Computed values

Task: estimate the DFT-HSE06 result for MnZrCl6 (R-3).
Answer: maximum magnitude of the atomic-sphere moment μ(Mn) 4.50 Bohr magnetons

Q: What does DFT-HSE06 give for PaOAt2 (R3m)?
A: The maximum magnitude of the atomic-sphere moment μ(Pa) is 0.67 Bohr magnetons.

Q: What does DFT-HSE06 give for Cs2UF6 (Immm)?
A: The maximum magnitude of the atomic-sphere moment μ(U) is 1.69 Bohr magnetons.

Q: What does DFT-HSE06 give for FeGaCl5 (C2/c)?
A: The maximum magnitude of the atomic-sphere moment μ(Fe) is 3.57 Bohr magnetons.